DFT results

| compound | case | theory | remark | result |
|---|---|---|---|---|
| clean Mo(110) surface | reaction [C6H6N]* + Mo(NtBu)2(NMe2)2 → NMe2* + [C6H6N]Mo(NtBu)2(NMe2)* (Mo(NtBu)2(NMe2)2 = bis(tert-butylimido)bis(dimethylamido)molybdenum) at a full inhibitor layer of aniline (bound by aniline → C6H6N* + ½ H2; 2.6 per nm²), less one molecule per cell,, 1.54 nm² cell | rev-vdW-DF2//r2SCAN+rVV10 | not checked against measurements | reaction energy (from the separated reactants to the adsorbed products) -1.52 eV |
| *Mo(NH)F$_2$ + *H → *Mo(NH)F + *HF over Mo/N-terminated β-phase Mo$_2$N(001) | - | optB88-vdW//rev-vdW-DF2 | this method puts whole depositions too far uphill | reaction energy (each species adsorbed separately) 1.34 eV |
| a-SiO$_2$ with 4.1 F/nm² | reaction BuSH → SBu* + H* (by S-H scission, opening one of the surface's Si-O bonds; BuSH = butanethiol), 1.45 nm² cell | HSE06-D3(BJ)//r2SCAN+rVV10 | not checked against measurements; one patch of a glass that a learned potential made; the slab has a lower form | reaction energy (from the separated reactants to the adsorbed products) -0.35 eV |
| formation of surface-bound methylcyclopentadienyl and SiCl$_2$ from adsorbed cyclo[C(CH$_3$)(SiCl$_2$)CHCHCHCH] on the Si termination of PtSi(011) (lattice constants b < a < c) | - | rev-vdW-DF2 | not checked against measurements | reaction energy (each species adsorbed separately) 0.43 eV |
| reaction Ir(CO)* → Ir* + CO* on Al/Ir-terminated IrAl(110) | - | rev-vdW-DF2 | this method puts whole depositions too far uphill | reaction energy (each species adsorbed separately) 0.16 eV |
| step in which adsorbed NH$_2$ and adsorbed O react to give adsorbed NH and adsorbed OH on Ru(10$\bar{1}$5) | - | r2SCAN+rVV10//rev-vdW-DF2 | not checked against measurements | reaction energy (each species adsorbed separately) 0.34 eV |
| clean Cu(111) surface | reaction SiMe3(NEt2) → SiMe3* + NEt2* (SiMe3(NEt2) = (diethylamino)trimethylsilane), 0.88 nm² cell | RPBE//r2SCAN+rVV10 | not checked against measurements | reaction energy (from the separated reactants to the adsorbed products, with the surface annealed) 1.86 eV |
| pristine (100) surface of TiN | reaction [C6H6N]* + WCl5 → Cl* + [C6H6N]WCl4 at a full inhibitor layer of aniline (bound by aniline → C6H6N* + ½ H2; 4.5 per nm²), 1.78 nm² cell | rev-vdW-DF2//r2SCAN+rVV10 | not checked against measurements; in the adsorbed product the ligand only bridges to the surface | reaction energy (from the separated reactants to the adsorbed products) -1.40 eV |
| amorphous TiO2 with 4.1 OH per nm² | reaction Mo(NtBu)2(NMe2)2 → Mo(NtBu)2(NMe2)* + NMe2* (Mo(NtBu)2(NMe2)2 = bis(tert-butylimido)bis(dimethylamido)molybdenum), 1.46 nm² cell | optB88-vdW//r2SCAN+rVV10 | not checked against measurements; one patch of a glass that a learned potential made | reaction energy (from the separated reactants to the adsorbed products) -1.66 eV |
| amorphous Al2O3 with 7.2 OH per nm² | reaction O-H* + MoO2Cl2 → O-MoO2Cl* + HCl at a full inhibitor layer of methanethiol (bound by MeSH + OH* → CH3S* + H2O; 4.5 per nm²), less one molecule per cell,, 1.11 nm² cell | optB88-vdW//r2SCAN+rVV10 | not checked against measurements; one patch of a glass that a learned potential made; the slab has a lower form | reaction energy (from the separated reactants to the adsorbed products) -0.86 eV |
| OH-terminated amorphous HfO$_2$ (6.7 OH nm⁻²) | reaction O-[C6H11]* + HfCl4 → O-HfCl3* + [C6H11]Cl at a full inhibitor layer of 3-hexyne (bound by hexyne + H* → C6H11*; 2.5 per nm²), 1.19 nm² cell | HSE06-D3(BJ)//r2SCAN+rVV10 | not checked against measurements; one patch of a glass that a learned potential made; the separated products may be too high | reaction energy (from the separated reactants to the separated products) -0.57 eV |
| the reaction Ti(CH3C(CH3)O)* → Ti* + CH3C(CH3)O* on Al-terminated γ-TiAl(110) | - | RPBE//rev-vdW-DF2 | this method puts whole depositions too far uphill; may include the slab's own magnetism | reaction energy (each species adsorbed separately) 1.03 eV |
| decomposition of SiH$_2$CH$_3$* to SiHCH$_3$* and H* on the Sc/Si-terminated (010) surface of ScSi indexed with c < a < b | - | RPBE//rev-vdW-DF2 | not checked against measurements; the program warned about an electronic state | reaction energy (each species adsorbed separately) 0.11 eV |
| reaction MoBr4* + SiCl3* → MoBr3* + SiBrCl3* on Mo/Si-terminated tetragonal MoSi2(110) | - | r2SCAN+rVV10//rev-vdW-DF2 | this method puts whole depositions too far uphill | reaction energy (each species adsorbed separately) 1.01 eV |
| organosilicate glass (SiCOH) with CH2 as a quarter of its bridges (modelled as Si32C16O48H32) | reaction Si-O + H2O → Si-OH + H-O of one molecule with one Si-O bond, at one 1.62 Å bond picked for a low product, with the attacked Si bonded to 4 O, and the leaving O to 2 Si at an angle of 162° to the bond | PBE0-D3(BJ) on r2SCAN+rVV10 geometries | the same calculation in r2SCAN+rVV10 missed its lab check on reaction energies; the glass is a bond-switching model | reaction energy (from the free gas and the empty glass, negative if favourable) -0.34 eV |
| the reaction Ta(NH)F2* → TaF2* + NH* on N-terminated ε-TaN(10-11) | - | RPBE//rev-vdW-DF2 | this method puts whole depositions too far uphill | reaction energy (each species adsorbed separately) 0.20 eV |